Computed values

[RPBE//rev-vdW-DF2] reaction Ru(EtCp)(dmpd)* → Ru(EtCp)* + dmpd* on Ru(10-15) precovered with 5.9 O per nm², 1.69 nm² cell, dmpd: 2,4-dimethylpentadienyl (remark: the barrier may be far too high, as the path may not begin at the reactant's lowest pose; the layer rearranges into a higher form than its reference, and a lower one may exist; the search may have missed a lower arrangement of the layer): energy of the transition state relative to the gas-phase reactant = 0.44 eV
[hybrid DFT (HSE06)] In vacancy near the In-terminated InAs(001)/HfO₂ interface, 1.0 Å into the InAs from interface 2, the lower cation-terminated (001) face of InAs against HfO2, at a site bonded to 2 As + 2 O (remark: one site in one model; one charge is only metastable; the defect moves or rebonds away from this site; includes a wider rearrangement of the stack; this method missed its lab check): transition level above valence band of InAs (-1/-2) = 1.78 eV, transition level below conduction band of InAs (-1/-2) = -1.54 eV, transition level above valence band of amorphous HfO2 (-1/-2) = 3.93 eV, transition level below conduction band of amorphous HfO2 (-1/-2) = 1.62 eV, transition level above valence band of InAs (-1/-3) = 1.17 eV, transition level below conduction band of InAs (-1/-3) = -0.92 eV
[ωB97M-V/SMD//B3LYP-D4] wet-etch step in which aqueous HF₂⁻ and NH₄⁺ together break the Ge-Si bond of the SiGe model GeH(OH)₂-SiH₃, 3 further explicit waters, etchant at 1 mol/L, its parts already together, associative path (remark: this method missed its lab check): electronic energy of the reactant complex relative to the separated reactants = -48.0 kJ/mol, electronic energy of the first intermediate relative to the separated reactants (adduct) = -24.4 kJ/mol, electronic energy of the second transition state relative to the separated reactants (Ge-Si breaks) = 88.4 kJ/mol, electronic energy of the second intermediate relative to the separated reactants (with the bond broken and a new group on the center) = 84.9 kJ/mol, electronic energy of the third transition state relative to the separated reactants (2 H transfers) = 94.1 kJ/mol, electronic energy of the product complex relative to the separated reactants = -91.6 kJ/mol
[RPBE] H diffusion along the Σ5 (210)[001] symmetric tilt grain boundary in fcc Ag (remark: the same calculation in r2SCAN missed its lab check): energy of the substitutional H above the most stable state of H there = 0.12 eV, energy of the interstitial H above the most stable state of H there = 0.00 eV
[PBEsol on HSE06 geometries] Al₂O₃ on (0001) Al₀.₂₅Ga₀.₇₅N, O vacancy (charge +2; 1.7 Å into the amorphous Al2O3 from the interface at the N face (000-1) of Al0.25Ga0.75N; nearest its centre are O at 1.4 Å, Al at 1.9 Å and Al at 2.1 Å) in a stack (remark: atoms' shifts narrowly missed their lab check; one small model of the interface; the glass has partly ordered; includes a wider rearrangement of the stack): initial-state N 1s binding-energy shift caused by the defect (one atom 2.9 Å from the defect's centre) = 0.70 eV, initial-state N 1s binding-energy shift caused by the defect (one atom 3.0 Å from the defect's centre) = 1.04 eV, initial-state O 1s binding-energy shift caused by the defect (one atom 3.1 Å from the defect's centre, the lower in value of 2 sorts there) = 1.00 eV, initial-state O 1s binding-energy shift caused by the defect (one atom 3.1 Å from the defect's centre, the higher in value of 2 sorts there) = 1.17 eV, initial-state O 1s binding-energy shift caused by the defect (one atom 3.2 Å from the defect's centre) = 0.86 eV, initial-state Al 2p binding-energy shift caused by the defect (one atom 3.2 Å from the defect's centre) = 0.86 eV
[DFT (r2SCAN)] amorphous In-Ga mixed oxide with a molar In-to-Ga ratio of 1:5, Ga atom (bonded to 4 O; 3.91 Å from the defect) at an O vacancy (charge 0; the missing O was bonded to 3 Ga; nearest metals Ga at 1.9 Å, Ga at 2.2 Å, Ga at 2.4 Å, Ga at 2.6 Å and Ga at 3.9 Å) (remark: such values missed their lab check; a learned potential made the glass): quadrupole coupling C_Q of ⁷¹Ga = 22.9 MHz, field-gradient asymmetry η = 0.65
[r2SCAN+rVV10//rev-vdW-DF2] Al(CH₃)₂Cl adsorbed on the Al/Ir-terminated (110) surface of IrAl precovered with Al at 3.9 nm⁻², 1.02 nm² cell (remark: the same calculation in rev-vdW-DF2 missed its lab check on clean surfaces; it may split as it lands): adsorption energy (negative if bound) = -1.98 eV, change in adsorption energy from the clean surface (positive if weaker) = 0.22 eV
[r2SCAN+rVV10] hydroxylated α-Al₂O₃(0001) (15.3 bridging OH/nm²), band of the O-H stretch of hydrogen-bonded OH bonded to two Al (the higher in wavenumber of 2 such; one mode per cell) at the reacting site after the step O-H* + (O)2MoF4* → (O)3MoF3* + HF (earlier: MoF6 binds at O-H and loses F as HF, then the grafted group loses F as HF to another O-H), 1.4 nm² cell (remark: such values missed their lab check in r2SCAN+rVV10; the product may have lower forms; rough for a hydrogen-bonded group): anharmonic wavenumber (Morse estimate) = 3396 cm-1
[r2SCAN+rVV10] SiMe3F adsorbed on bare monoclinic HfO2(-111), coverage 0.76 per nm², intact (remark: at best metastable, as a reacted form is lower in r2SCAN+rVV10): deformation energy of the surface = 0.19 eV, deformation energy of the adsorbate = 0.10 eV, interaction energy of the deformed adsorbate and surface = -1.40 eV, nonlocal dispersion term of the adsorption energy = -0.42 eV
[G0W0@ωB97X-D3(BJ)//ωB97X-D3(BJ)] gaseous Ni(OH)(hfac), name: (hexafluoroacetylacetonato)(hydroxo)nickel (remark: not checked against measurements): binding energy of occupied level 7 (counted from the highest, with levels of like energy grouped) = 11.5 eV, binding energy of occupied level 8 (counted from the highest, with levels of like energy grouped) = 11.5 eV, binding energy of occupied level 9 (counted from the highest, with levels of like energy grouped) = 11.9 eV, binding energy of occupied level 10 (counted from the highest, with levels of like energy grouped) = 12.3 eV, binding energy of occupied level 11 (counted from the highest, with levels of like energy grouped) = 12.4 eV, binding energy of occupied level 12 (counted from the highest, with levels of like energy grouped) = 12.9 eV
[transition-state theory on HSE06-D3(BJ)//r2SCAN+rVV10] otherwise clean GaSb(110), reaction Cl* + H* → HCl(g) (recombinative desorption) at two top atoms that face each other across a trough (Ga-Cl and Sb-H), 1.58 nm² cell (remark: r2SCAN+rVV10 missed its lab check on barriers; the products lie above the transition state): log10 of the rate constant of crossing the barrier in s⁻¹ (400 °C) = 9.0, log10 of the rate constant of crossing the barrier in s⁻¹ (550 °C) = 9.7, log10 of the rate constant of crossing the barrier in s⁻¹ (700 °C) = 10.1
[DFT (r2SCAN)] amorphous In-Ga-Zn oxide (In:Ga:Zn = 3:1:1), O atom (bonded to 3 In and 1 Ga; 3.29 Å from the defect) at an O vacancy (charge +2; the missing O was bonded to 2 In and 1 Ga; nearest metals Ga at 2.1 Å, In at 2.2 Å, In at 2.3 Å, In at 3.2 Å and Zn at 3.3 Å) (remark: not checked against measurements; a learned potential made the glass; includes a lasting rearrangement of the glass; without the cell's charged background, about 0.2 eV higher per unit of positive charge; with the core hole its sign may differ): initial-state O 1s binding-energy shift (relative to its element's mean in the defect-free film) = 0.36 eV, initial-state O 1s binding-energy shift (relative to the same atom without the defect) = 0.13 eV
[r2SCAN+rVV10] otherwise clean GaAs(001)-β2(2×4), reaction AsH2C(CH3)3(g) + Cl* → AsHC(CH3)3* + HCl(g) (exchange with a surface group; the molecule's H atom bonds to the surface group's Cl atom, and the rest of the molecule stays on the surface) at a surface Ga atom at the trench's edge, a neighbouring As bears H, 2.55 nm² cell: H-Cl distance at the transition state (a bond that the reaction forms) = 1.67 Å, As-H distance at the transition state (a bond that the reaction breaks) = 1.82 Å, Ga-Cl distance at the transition state (a bond that the reaction breaks) = 3.10 Å, lower bound on the transition state's imaginary frequency = 669 cm-1
[r2SCAN-D4//ωB97X-D3(BJ)] reactant complex of the gas-phase protolysis NiCp2 + CH3C(O)OH → Ni(CH3C(O)O)Cp + CpH, triplet (remark: not checked against measurements): enthalpy at 298 K relative to the separated reactants = -19.7 kJ/mol
[harmonic transition-state theory on r2SCAN+rVV10//rev-vdW-DF2] the reaction Ti(CH3)Cl3* → Ti(CH3)Cl2* + Cl* on Al-terminated γ-TiAl(110) precovered with 8.8 Cl per nm², 1.37 nm² cell (remark: the same calculation in rev-vdW-DF2 missed its lab check on clean surfaces' barriers; the surface itself rearranges; the layer rearranges into a lower form than its reference; an adsorbed state may be short-lived; counts from the reactant's rearranged layer; the top may be too high, as its layer is in a higher form than the reactant's; the search may have missed a lower arrangement of the layer; may include a further rebuilding of the surface; the layer is metastable; only an estimate, as no saddle converged; the slab's lower magnetic state isn't used; may be too fast, as any rise to the separated fragments isn't counted): log10 of the forward rate constant in s⁻¹ (200 °C) = -18.6, log10 of the forward rate constant in s⁻¹ (300 °C) = -13.6, log10 of the forward rate constant in s⁻¹ (400 °C) = -10.1
[HSE06 on r2SCAN geometries] amorphous Ga-Zn oxide (Ga:Zn = 1:5), Zn atom (bonded to 4 O; 3.85 Å from the defect) at an O vacancy (charge +2; the missing O was bonded to 1 Ga and 2 Zn; nearest metals Ga at 2.4 Å, Zn at 2.7 Å, Zn at 2.7 Å, Zn at 2.7 Å and Zn at 2.8 Å) (remark: such values missed their lab check; a learned potential made the glass): quadrupole coupling C_Q of ⁶⁷Zn = -17.2 MHz